{"formula": "monoclinic Mg4FeO5", "sg": "P2_1/m", "xc": "r2SCAN+U", "magnetization M [μB per atom]": 0.00}
{"formula": "monoclinic La4Ni5Cu2", "sg": "P2/m", "xc": "phonons alone in r2SCAN, at 300 K", "electron MFP at room temperature from r²SCAN [nm]": 5.9}
{"formula": "tetragonal ZnAl2GeSb4", "sg": "I-4", "case": "temperature: 300", "xc": "Boltzmann equation in PET-MAD, on a structure that the potential relaxed and DFT didn't", "average lattice thermal conductivity at room temperature from the Boltzmann transport equation with a machine-learned potential [W m⁻¹ K⁻¹]": 32.56, "MLIP-BTE lattice thermal conductivity κ_L in the best-conducting direction at room temperature [W m⁻¹ K⁻¹]": 33.34, "phonon thermal conductivity κ_ph in the direction where it is lowest, from the Boltzmann equation with an ML potential at room temperature [W m⁻¹ K⁻¹]": 31.00, "lattice thermal conductivity anisotropy ratio κ_max/κ_min at room temperature (BTE, machine-learned potential)": 1.08, "orientation-averaged phonon thermal conductivity at room temperature excluding phonon-isotope scattering (BTE with MLIP force constants) [W m⁻¹ K⁻¹]": 33.39, "mean frequency-normalised phonon linewidth at room temperature from MLIP-based Boltzmann transport [%]": 0.58}
{"formula": "monoclinic KNaMo2O4", "sg": "C2/m", "xc": "r2SCAN+U", "shear modulus [GPa]": 57, "tensile modulus [GPa]": 145}
{"formula": "monoclinic Ag2HgSiTe2Se2", "sg": "C2", "xc": "r2SCAN+rVV10", "formation energy from the elements [eV per atom]": -0.19}
{"formula": "tetragonal Cd4SnAs2Se3", "sg": "I-4m2", "xc": "r²SCAN", "shear modulus [GPa]": 19, "tensile modulus [GPa]": 50}
{"formula": "monoclinic Mo4C3", "sg": "C2/m", "xc": "LDA", "average volume per atom [Å3/atom]": 10.8}
{"formula": "orthorhombic MoGaAl4", "sg": "C222_1", "xc": "r²SCAN", "formation energy from the elements [eV per atom]": -0.23}
{"formula": "LiSbO2", "sg": "Pbcn", "xc": "HSE06", "computed E_g^dir [eV]": 4.41}
{"formula": "tetragonal MgBe4S5", "sg": "I-4", "xc": "r2SCAN+rVV10", "ρ_calc [g/cm³]": 2.33, "ΔE vs. competing phases [meV/atom]": 54, "cohesion energy [eV per atom]": 4.55}
{"formula": "TiRu3O8", "sg": "P21/c", "case": "(111) surface", "xc": "r²SCAN", "γ_surf [J/m^2]": 1.12}
{"formula": "orthorhombic AuIn3Te5", "sg": "C222", "xc": "HSE06", "computed E_g^dir [eV]": 0.62, "computed SOC-corrected band gap [eV]": 0.46}